## Y2Ni4RuGe3 [P-4m2]
DFT-r2SCAN results
principal component of the electric field gradient at the yttrium site: -1.93 ×10²¹ V/m²
Y quadrupolar asymmetry parameter η_Q: 0.39
principal component of the electric field gradient at the ruthenium site: -4.35 ×10²¹ V/m²
Ru quadrupolar asymmetry parameter η_Q: 0.00
absolute value of the nuclear quadrupole coupling constant of ruthenium: 48.4 MHz
position of the highest-frequency peak in the ruthenium NQR spectrum: 14.5 MHz

## Al3AgLa2 [P6_3/mmc, #194]
DFT-r2SCAN results
principal component of the electric field gradient at the aluminum site: 1.76 ×10²¹ V/m²
Al quadrupolar asymmetry parameter η_Q: 0.08
absolute value of the nuclear quadrupole coupling constant of aluminum: 6.25 MHz
position of the highest-frequency peak in the aluminum NQR spectrum: 1.87 MHz